Formula  System  Functional  Remark  Formation energy [eV]
Sc2SeTe2  V_{Te}^× (6-fold site) in a sheet, 35-atom supercell, referenced to the pure elements  GGA-PBE  doubtful: it includes the strain energy of another functional's geometry  3.23